Computed values

optB88-vdW//rev-vdW-DF2 run on Ru(acac)3 → Ru(CH3C(O)CHC(CH2)O)(acac)2 + H (reactant and products adsorbed on Ru(10-11)), acac: acetylacetonate (remark: the same calculation in rev-vdW-DF2 missed its lab check; close to its periodic image, so may depend on the cell's size) finished: intrinsic activation energy of the surface step, from the adsorbed reactant = 0.11 eV